| Formula | Symmetry | Theory | Remark | Energy of mixing from CdV2O6 and CdNb2O6 in the Amm2 structure [meV/atom] |
|---|---|---|---|---|
| CdNbVO6 | Amm2, #38 | r2SCAN | doubtful: the cell and its end members may not have kept one structure | 3.095 |